DFT results

| Compound | Symmetry | Case | Functional | Surface energy [J/m2] |
|---|---|---|---|---|
| Hf1 N2 Ti3 (010) | Amm2 | 3.5 Å film | DFT (PBEsol) | 2.41 |
| Al9 Ir2 (001) | P21/c | 8.7 Å film | DFT (PBE) | 1.57 |
| N1 Ta1 (10-10) | P-62m | 10.6 Å film | MACE-MPA-0 (machine-learned potential) | 2.67 |
| rock-salt BaO (110) | - | 11.7 Å film | AM05 | 0.78 |